Simulation summary

According to an index that was given by hand, AgAu7 (Fm-3m, no. 225) (gap: HSE06) (remark: with an index that was given by hand) has a mask-induced best-focus difference between two pitches of 8.6 nm, an absorber thickness for OD = 3 at λ = 193 nm of 73 nm, a contrast of the reticle's dense line/space pattern of 96.3 %, a n (film, λ = 193 nm) of 1.40 and a thin-film extinction coefficient (k) at λ = 193 nm of 1.50.
According to Meep, on r²SCAN, Mo3Si4 (I4/mmm, no. 139) (gap: HSE06) has a mask-induced best-focus difference between two pitches of 5.3 nm and a contrast of the reticle's dense line/space pattern of 93.8 %.
According to an index that was given by hand, CaGdHg2 (Fm-3m, no. 225) (gap: HSE06) (remark: with an index that was given by hand) has a mask-induced best-focus difference between two pitches of 14.1 nm, an absorber thickness for OD = 3 at λ = 193 nm of 100 nm, a contrast of the reticle's dense line/space pattern of 96.0 %, a n (film, λ = 193 nm) of 0.98 and a thin-film extinction coefficient (k) at λ = 193 nm of 1.12.
According to Meep, on r²SCAN+U with the gap of HSE06, BaMnTeO6 (P312, no. 149) (gap: HSE06) has a mask-induced best-focus difference between two pitches of 14.8 nm and a contrast of the reticle's dense line/space pattern of 100 %.
At the an index that was given by hand level, Ir2SnSb (P-6m2) (gap: HSE06) (remark: with an index that was given by hand) shows a mask-induced best-focus difference between two pitches of 10.6 nm, an absorber thickness for OD = 3 at λ = 193 nm of 44 nm, a contrast of the reticle's dense line/space pattern of 92.1 %, a n (film, λ = 193 nm) of 1.35 and a thin-film extinction coefficient (k) at λ = 193 nm of 2.50.
According to Meep, on r²SCAN+rVV10, Tm4Bi3Te (Cmmm) (gap: HSE06) has a mask-induced best-focus difference between two pitches of 7.8 nm and a contrast of the reticle's dense line/space pattern of 94.5 %.
According to Meep, on r²SCAN, MnNi15Ge4 (P4/mmm, no. 123) (gap: HSE06) has a mask-induced best-focus difference between two pitches of 8.0 nm and a contrast of the reticle's dense line/space pattern of 94.2 %.
According to Meep, on r²SCAN, Mn2Pd4AlSn (R-3m, no. 166) (gap: HSE06) has a mask-induced best-focus difference between two pitches of 6.9 nm and a contrast of the reticle's dense line/space pattern of 96.1 %.
According to Meep, on r²SCAN, CaW2B6 (Immm, no. 71) (gap: HSE06) has a mask-induced best-focus difference between two pitches of 5.2 nm and a contrast of the reticle's dense line/space pattern of 97.8 %.
At the an index that was given by hand level, NbNiAs2 (Pnma, no. 62) (gap: HSE06) (remark: with an index that was given by hand) shows a mask-induced best-focus difference between two pitches of 7.6 nm, an absorber thickness for OD = 3 at λ = 193 nm of 51 nm, a contrast of the reticle's dense line/space pattern of 94.6 %, a n (film, λ = 193 nm) of 1.66 and a thin-film extinction coefficient (k) at λ = 193 nm of 2.10.
According to an index that was given by hand, BaLa5Bi6 (C2/m, no. 12) (gap: HSE06) (remark: with an index that was given by hand) has a mask-induced best-focus difference between two pitches of 14.5 nm, an absorber thickness for OD = 3 at λ = 193 nm of 50 nm, a contrast of the reticle's dense line/space pattern of 92.3 %, a n (film, λ = 193 nm) of 0.90 and a thin-film extinction coefficient (k) at λ = 193 nm of 2.28.
At the Meep, on r²SCAN level, 1T''-niobium ditelluride (gap: HSE06) shows a mask-induced best-focus difference between two pitches of 8.1 nm and a contrast of the reticle's dense line/space pattern of 95.2 %.